{"compound": "MnNi7", "space_group": "Fm-3m", "system": "-2.25% biaxial strain in the (001) plane", "method": "HSE06", "remark": "doubtful: the cells may be in different spin or electronic states, so their differences needn't come from the stated change", "lowest optical phonon frequency at Γ (imaginary shown as negative) [1/cm]": 132.3}
{"compound": "CaSnSe2", "space_group": "R-3m", "method": "BEEF-vdW", "lowest optical phonon frequency at Γ (imaginary shown as negative) [1/cm]": 50.32}